Simulation summary

1. Mo2WSe3Te3, two-dimensional structure: DFT (PBEsol) (remark: doubtful) ionization energy 5.47 eV